First-principles data

Compound; Theory; Remark; Transition level above valence band (+1/0) [eV]; Transition level below conduction band (+1/0) [eV]; Transition level relative to the vacuum level (+1/0) [eV]; Transition level above valence band (0/-1) [eV]; Transition level below conduction band (0/-1) [eV]; Transition level relative to the vacuum level (0/-1) [eV]
substitutional Ti on the Mo site with an adjacent H adatom in freestanding single-layer 2H-MoTe₂; rev-vdW-DF2; "the same atoms are lower as another defect; such values missed their lab check"; -0.17; 1.27; -5.25; 0.43; 0.68; -4.65